ternary skutterudite Rh2Ge3Se3 [R-3], Rh vacancy, site 18f at 0.0 0.5 0.25 by HSE06 => transition level above valence band (-1/-2) 0.49 eV, transition level below conduction band (-1/-2) 0.48 eV, transition level above valence band (-2/-3) 0.58 eV, transition level below conduction band (-2/-3) 0.39 eV
CaSr$_2$O$_3$ [P-3m1], calcium vacancy by HSE06 (remark: further charges may be stable) => transition level above valence band (+2/+1) 0.57 eV, transition level below conduction band (+2/+1) 4.30 eV
chalcopyrite zinc germanium diarsenide [I-42d], antisite arsenic on the zinc sublattice by HSE06 (remark: further charges may be stable) => transition level above valence band (+2/+1) 0.19 eV, transition level below conduction band (+2/+1) 0.85 eV, transition level above valence band (+1/-1) 0.97 eV, transition level below conduction band (+1/-1) 0.07 eV
hexagonal-diamond germanium, native germanium interstitial by HSE06 => transition level above valence band (+2/0) 0.00 eV, transition level below conduction band (+2/0) 0.39 eV
silver bismuth sulphide [R-3m], fluorine at the sulfur position by HSE06 (remark: further charges may be stable) => transition level above valence band (+1/-1) 1.03 eV, transition level below conduction band (+1/-1) 0.08 eV